Compound; Space group; Case; Theory; Result
BaSrGeS4; P21/m; -1.6% uniaxial strain along [100]; HSE; "cell length a 6.704 angstrom; unit-cell edge length b 6.812 angstrom; cell parameter along the c axis 8.611 angstrom; mass density 3.788 g/cm3; ⟨d_NN⟩ 2.451 angstrom; d_min(S–first shell) 2.193 angstrom"
Pb5CdSe3S3; P4/mmm; -; rev-vdW-DF2; formation energy from the elements -0.58 eV per atom